DFT results

Q: What does r2SCAN, from the optical spectrum give for MgAl₄B (P6/mmm, hexagonal)?
A: The plasma energy of the free electrons is 6.18 eV.

Q: What does r2SCAN+rVV10, from the optical spectrum give for CoSeI (Pmmn, orthorhombic)?
A: The plasma energy of the free electrons is 2.03 eV.